Within DD-PBE0 on HSE06 geometries, a vacancy of Al in wurtzite AlN in P63mc (charge -2, spin 1/2, about Cs symmetry, nucleus: Al with 4 N at 1.80 to 1.93 Å, 4.98 Å from the atom with the most spin, mean of 2 alike) (remark: the isotropic part lacks core polarization) is found to have a ²⁷Al Fermi contact coupling A_iso of -0.99 MHz and a ²⁷Al anisotropic hyperfine constant b (A∥ = a + 2b) of 0.39 MHz.
Within DD-PBE0 on HSE06 geometries, an aluminum dopant on a silicon site (Al(Si)) in Si2N2O in No. 36 (charge +1, spin 1, about C1 symmetry, nucleus: Al with 1 O at 1.67 Å and 3 N at 1.79 to 1.90 Å, part of the defect, 1.88 Å from the atom with the most spin) (remark: the isotropic part lacks core polarization) is found to have a ²⁷Al Fermi contact coupling A_iso of -24.8 MHz and a ²⁷Al anisotropic hyperfine constant b (A∥ = a + 2b) of -0.42 MHz.
The vacancy–germanium complex (V(Al)–Ge(Al)) in sapphire (Al2O3) (charge +1, spin 3/2, about C3 symmetry, nucleus: Al with 6 O at 1.85 to 1.97 Å, 4.0 Å from the atom with the most spin, mean of 3 alike) was studied in r2SCAN on HSE06 geometries (remark: a state with opposed spins is lower; the ground state is unsure; the isotropic part lacks core polarization), where its ²⁷Al Fermi contact coupling A_iso equals 1.37 MHz and its ²⁷Al anisotropic hyperfine constant b (A∥ = a + 2b) equals 0.69 MHz.
Within DFT-HSE06, an aluminum dopant on a silicon site (Al(Si)) in 4H-SiC (4H polytype, charge 0, spin 1/2, on the hexagonal site of Si, about C1 symmetry, nucleus: Al with 4 C at 1.97 to 2.01 Å, part of the defect, 2.01 Å from the atom with the most spin) (remark: the cell is far too small for this state; sensitive to the k-mesh; rough, as it's sensitive to the k-mesh; the isotropic part lacks core polarization) is found to have a ²⁷Al Fermi contact coupling A_iso of -20.4 MHz and a ²⁷Al anisotropic hyperfine constant b (A∥ = a + 2b) of 4.61 MHz.
Within DFT-HSE06, the nitrogen–aluminum complex (N(O)–Al(Si)) in alpha-quartz SiO2 in No. 154 (charge 0, spin 1, about C1 symmetry, nucleus: Al with 3 O at 1.69 to 1.70 Å and 1 N at 1.93 Å, part of the defect, 1.93 Å from the atom with the most spin) (remark: the isotropic part lacks core polarization) is found to have a ²⁷Al Fermi contact coupling A_iso of -15.7 MHz and a ²⁷Al anisotropic hyperfine constant b (A∥ = a + 2b) of 1.18 MHz.
Within DFT-HSE06, the vacancy–aluminum complex (V(O)–Al(Hf)) in HfZrO4 in No. 7 (polar orthorhombic phase, Hf and Zr in alternate (001) planes, charge +2, spin 1/2, on the O site with 2 Hf and 2 Zr at a mean 2.19 Å, about C1 symmetry, nucleus: Al with 6 O at 1.91 to 1.96 Å, part of the defect, 1.94 Å from the atom with the most spin) (remark: the isotropic part lacks core polarization) is found to have a ²⁷Al Fermi contact coupling A_iso of -26.6 MHz and a ²⁷Al anisotropic hyperfine constant b (A∥ = a + 2b) of 0.99 MHz.
Within DFT-HSE06, the iron–aluminum complex (Fe(i)–Al(Si)) in c-Si (charge +1, spin 2, about Cs symmetry, nucleus: Al with 4 Si at 2.37 to 2.51 Å and 1 Fe at 2.45 Å, part of the defect, 2.45 Å from the atom with the most spin) (remark: the isotropic part lacks core polarization) is found to have a ²⁷Al Fermi contact coupling A_iso of -5.40 MHz and a ²⁷Al anisotropic hyperfine constant b (A∥ = a + 2b) of 1.56 MHz.